RPBE//r2SCAN+rVV10 predicts that the reaction HfBr* + 3 F* → Hf vacancy + HfF3Br(g) at a top Hf atom (originally bonded to already come out onto the surface, 6.3 Å from its site, and has 6 F) on fluorinated monoclinic HfO2(-111), with 18.3 F per nm² (in a rebuilt form of the surface, 1.31 nm² cell) (remark: not checked against measurements; the surface has many rebuilt forms, and lower ones may exist; the surface is metastable, as it has a lower form) has a desorption energy of the volatile etch product of 1.29 eV. dielectric-dependent range-separated hybrid r2SCAN gives free-standing 2H-MoS2 monolayer with an adsorbed Fe atom (remark: a charge is only barely stable) a most stable charge state for E_F at midgap of 1 e, a highest stable charge state of 1 e and a smallest stable q (signed) of -1 e. PBEsol ΔSCF on r2SCAN+rVV10 geometries gives a Cl atom (in Cl3Ti; bonded to Ti, and to 2 Mo of the surface) of the adsorbed product of the step TiCl4 → TiCl3* + Cl* on Mo(110) surface with a 1/2 ML (2×1) oxygen overlayer in threefold sites (at a coverage of 0.89/nm²) (remark: its lab check passed, but had no case like this; the product may have lower forms) a Cl 2p3/2 core-electron binding energy (CEBE) from E_F on a scale anchored to one measured line of 198.78 eV. CCSD(T)//ωB97X-D3(BJ) predicts that gaseous B(NH3) (name: ammineboron) (remark: not checked against measurements) has a VDE of the anionic complex of weakly interacting fragments of 1.91 eV. harmonic transition-state theory on optB88-vdW//rev-vdW-DF2 predicts that the reaction Ir(acac)(CO)2* → Ir(CO)2* + acac* on Al/Ir-terminated IrAl(110) (acac: acetylacetonate) (remark: the same calculation in rev-vdW-DF2 missed its lab check on barriers; DFT didn't follow the whole path) has a log10 of the forward rate constant in s⁻¹ at 200 °C of 2.3, a log10 of the forward rate constant in s⁻¹ at 300 °C of 3.9, a log10 of the forward rate constant in s⁻¹ at 400 °C of 5.0, a lg(k_rev/s⁻¹) at 300 °C, site-normalised, unit coverages of -0.7 and a log10 of the reaction probability per gas-surface collision at 300 °C of 0.0. r2SCAN meta-GGA gives the Co atom at the [1-100]-axis symmetric tilt grain boundary on the (11-23) plane of hcp Ru (0.83 nm² per solute atom) (remark: not checked against measurements; the host has moments that may be an artifact) a free surface segregation energy E_seg (bulk Ru substitutional reference, most stable site on either fracture surface, exothermic negative) of -0.93 eV. r2SCAN meta-GGA predicts that a platinum interstitial in 4H-silicon carbide (ground-state structure at each charge state q) (remark: not checked against measurements) has a relaxation volume in charge state +1 with the Fermi level at the valence band maximum of 21.7 Å3, an Ω_rel for q = +1 with E_F at the conduction-band minimum of 22.1 Å3, a ∂E^f/∂ε_biax, (001) plane, tensile ε > 0, q = +1, E_F = VBM of -661 meV/%, a strain derivative of the defect formation energy for uniaxial stress along [100] (tensile strain positive), charge state +1, E_F at the VBM, minimum over defect orientations of -295 meV/% and a formation energy change per unit tensile strain under [100] uniaxial stress, highest value over orientations, q = +1, E_F at the valence band maximum of -216 meV/%. r2SCAN + T-matrix and Boltzmann transport predicts that Sn on Mg's site in MgO (space group Fm-3m) (charge +2, no free-carrier scattering, 1e20 defects/cm³) (remark: this method missed its lab check on dopants that give free carriers; the defect's scattering is probably a little low) has a lattice thermal conductivity at room temperature with defect scattering from force-constant changes only of 47.8 W/mK.